DFT results

ordered Ge₀.₃₇₅Si₀.₆₂₅ (No. 25), +1% biaxial strain in the (001) plane
functional: GFN1-xTB (tight binding)
energy relative to the unstrained cell: 1.659 meV/atom
mean in-plane stress, positive in tension: 1.148 GPa